crystal & space group & system & method & computed Eg [eV] \\
\hline
trigonal GeWS₂Te₂ & P3m1 & on the lattice of SnWS2Te2 & DFT (PBE) & 0.0 \\